Computed values

| Formula | Case | Method | Remark | Result |
|---|---|---|---|---|
| amorphous InGaZnO₄ cooled from the melt at 3 K/ps | In atom (bonded to 6 O at 2.08 to 2.41 Å), defect-free, quenched sample 5 | LAK on r²SCAN geometries | such values missed their lab check, which had only other elements; a learned potential made the glass | C_Q(¹¹⁵In) 237 MHz |
| α-Al₂O₃ | germanium on the aluminum site (Ge_Al), charge -1, no free-carrier scattering, 1e20 defects/cm³, averaged over directions | PBEsol (partly with r²SCAN force constants) + T-matrix and Boltzmann transport | the same calculation in r2SCAN missed its lab check on dopants that give free carriers; the defect's scattering is probably a little low | phonon heat conductivity at a temperature of 200 K 43.1 W m⁻¹ K⁻¹; phonon heat conductivity at a temperature of 400 K 20.0 W m⁻¹ K⁻¹; phonon heat conductivity at a temperature of 600 K 13.7 W m⁻¹ K⁻¹ |
| wurtzite AlN with Mg on 12.5% of the cation sites and Zr on 12.5% of the cation sites, with the dopants confined to every second basal plane | stress-free, Al36Mg6Zr6N48 cell | GGA-PBEsol | not checked against measurements | lattice constant a 3.206 angstrom; unit-cell dimension along the c axis 5.066 angstrom |
| an adatom of W on the S face on free-standing monolayer WSSe (Janus 2H) | - | dielectric-dependent range-separated hybrid r²SCAN | the same atoms are lower as another defect; such values missed their lab check | (0/1−) defect level above the top of the valence band 2.12 eV; (0/1−) defect level below the bottom of the conduction band 0.65 eV; ε(0/-1) vs. vacuum -4.00 eV; (1−/2−) defect level above the top of the valence band 2.84 eV; (1−/2−) defect level below the bottom of the conduction band -0.07 eV; ε(-1/-2) vs. vacuum -3.28 eV |